First-principles data

Cd$_{3}$Zn$_{3}$Se$_{2}$Te$_{4}$ (space group Pm, No. 6) | PET-MAD-S 1.6 (machine-learned potential) | B$_{0}$ 44 GPa